Computed values

DFT (PBEsol) run on CuAg (R3̄m, rhombohedral), (112̄0) slab, thickness t = 6.9 Å finished: computed band gap = 0.00 eV
DFT (PBEsol) run on Ag₂Mg₄Ca (P4₂/mnm, tetragonal), (001) slab, thickness t = 6.8 Å finished: computed band gap = 0.00 eV
rev-vdW-DF2 run on MnSeF (P3m1, trigonal) finished: computed band gap = 0.00 eV
hybrid DFT (HSE06) run on GaInAs₂ (Cmmm, orthorhombic) finished: computed band gap = 0.79 eV [experiment: Ga0.5In0.5As (alloy, F-43m): band gap 0.81 eV]
hybrid DFT (HSE06) run on ZnCuIrSr (R3m, rhombohedral), (112̄0) slab, thickness t = 8.6 Å finished: computed band gap = 0.00 eV
hybrid DFT (HSE06) run on TaHfN (P4/nmm, tetragonal) finished: computed band gap = 0.00 eV
hybrid DFT (HSE06) run on Sc₆Ge₂PTe₃ (C2/m, monoclinic), (010) slab, thickness t = 5.9 Å finished: computed band gap = 0.00 eV
hybrid DFT (HSE06) run on ZrTiMo2C4 (C2/m), (010) surface, 7.7 Å film finished: computed band gap = 0.00 eV
DFT (r2SCAN) run on Sn₂Cs₄Br₃ClI₄ (C2/m, monoclinic) finished: computed band gap = 1.45 eV
hybrid DFT (HSE06) run on CaMnCl4 (P2/m) finished: computed band gap = 5.00 eV
DD-RSH-CAM run on MgCaGe₄O₁₀ (Pmc2₁, orthorhombic) finished: computed band gap = 6.27 eV
HISS run on CoCl₃ (P3̄1m, trigonal), 2D slab, layer count 2 finished: computed band gap = 4.05 eV
hybrid DFT (HSE06) run on Ir (R3̄m, rhombohedral), (101̄1) slab, thickness t = 11.7 Å finished: computed band gap = 0.00 eV [experiment: bulk Ir (fcc, Fm-3m): band gap 0 eV (a metal, no gap)]
HSEsol+SOC run on Ga₂InTe₃ (Cm, monoclinic) finished: computed band gap = 1.30 eV
rVV10 run on Pb2SnS3, (100) film, about 8 Å thick ({110} on the underlying cubic axes) finished: computed band gap = 1.10 eV
PBEsol+DMFT run on CrTiZrN3 (I4mm), (110) surface, 4.3 Å film finished: computed band gap = 0.00 eV